DFT results

Crystal & Space group & Case & Method & Remark & Vacancy trapping energy of interstitial oxygen neglecting zero-point energy (positive when trapping is favorable) [eV] & Energy released when the vacancy captures an interstitial O atom (positive if exothermic, with r²SCAN zero-point correction) [eV] \\
\hline
TiTaN2 & I41/amd & O trapped at a vacancy of Ta, O next to 1 Ti and 2 Ta and 3 N, one Ti atom moved from its own site to a site of Ta & r2SCAN+rVV10 on rescaled r2SCAN geometries & not checked against measurements; the real crystal is probably full of vacancies, unlike this ideal one; the lone vacancy reconstructs, with one Ti atom moved from its own site to a site of Ta & 0.89 & 0.90 \\